Calculated properties

MnSnAs2 (I-42d) by r2SCAN+rVV10 => net spin moment 0.00 μB per atom
cubic Cu3V4O12 (Im-3, No. 204) by r2SCAN meta-GGA => net spin moment 0.05 μB per atom
orthorhombic FeScSe3 (Cmme, No. 67) by r2SCAN+rVV10 => net spin moment 0.00 μB per atom
NbFe6Ga5 (Cmmm) by BEEF-vdW => net spin moment 0.00 μB per atom
monoclinic Cu2CoScO5 (C2/m, No. 12) by r2SCAN+U (remark: the magnetic order is undecided) => net spin moment 0.31 μB per atom
Mn3AlAs3 (I-4m2) by r2SCAN+rVV10 (remark: the magnetic order is undecided) => net spin moment 0.18 μB per atom
hexagonal Zr5C4Sb (P63/mmc, No. 194) by r2SCAN meta-GGA => net spin moment 0.00 μB per atom
monoclinic AgInS2 (Cm, No. 8) by r2SCAN meta-GGA => net spin moment 0.00 μB per atom
rhombohedral BiCuO3 (R3c, No. 161) by r2SCAN meta-GGA => net spin moment 0.00 μB per atom
In3Ti2N5 (P1) by r2SCAN meta-GGA => net spin moment 0.00 μB per atom
hexagonal Sc2Fe3Co (P63/mmc, No. 194) by r2SCAN meta-GGA => net spin moment 1.15 μB per atom
hexagonal HgVTe2 (P63/mmc, No. 194) by r2SCAN meta-GGA => net spin moment 0.00 μB per atom
orthorhombic VAl (Cmmm, No. 65) by r2SCAN meta-GGA => net spin moment 0.00 μB per atom
orthorhombic CrRu (Pmma, No. 51) by DFT (PBEsol) => net spin moment 0.00 μB per atom
tetragonal MnInAl2 (P4/nmm, No. 129) by r2SCAN meta-GGA (remark: the magnetic order is undecided) => net spin moment 0.06 μB per atom
monoclinic Co2MnO5(OH) (Cm, No. 8) by r2SCAN meta-GGA (remark: the magnetic order is undecided) => net spin moment 0.00 μB per atom
monoclinic ZnAl2S4 (P21, No. 4) by r2SCANh => net spin moment 0.00 μB per atom
orthorhombic ZnZrO3 (Pca21, No. 29) by r2SCAN meta-GGA => net spin moment 0.00 μB per atom
hexagonal Cr3Ni3Pd (P63/mmc, No. 194) by r2SCAN meta-GGA => net spin moment 0.71 μB per atom
pyrochlore Cd2Os2O7 by HSE06 hybrid DFT => net spin moment 0.00 μB per atom
monoclinic Cs3FeI2Br3F (Pc, No. 7) by r2SCAN+U => net spin moment 0.00 μB per atom
Co7Si (Fm-3m) by r2SCAN meta-GGA => net spin moment 1.44 μB per atom
monoclinic SrB2O3(OH)2 (P2/c, No. 13) by r2SCAN+rVV10 => net spin moment 0.00 μB per atom
cubic HgTi2Te4 (Fd-3m, No. 227) by r2SCAN meta-GGA => net spin moment 0.28 μB per atom
HfMoO4 (P-4m2) by r2SCAN+U (remark: the magnetic order is undecided) => net spin moment 0.33 μB per atom
BaLa5Ga3 (Pmc21) by r2SCAN meta-GGA (remark: the magnetic order is undecided) => net spin moment 0.22 μB per atom
monoclinic Na3MoN3 (Pc, No. 7) by SCAN => net spin moment 0.00 μB per atom
monoclinic FeTe2 (C2/m, No. 12) by r2SCAN+rVV10 (remark: the magnetic order is undecided) => net spin moment 0.24 μB per atom
tetragonal Cu2Mn3Te4 (I-42m, No. 121) by r2SCAN+rVV10 => net spin moment 0.00 μB per atom
monoclinic In2GeTe4 (P21, No. 4) by r2SCAN+rVV10 => net spin moment 0.00 μB per atom
monoclinic In2IrO5 (C2/m, No. 12) by r2SCAN meta-GGA (remark: the magnetic order is undecided) => net spin moment 0.01 μB per atom
trigonal NaNi3Te2O12 (P-3, No. 147) by r2SCAN meta-GGA (remark: the magnetic order is undecided) => net spin moment 0.17 μB per atom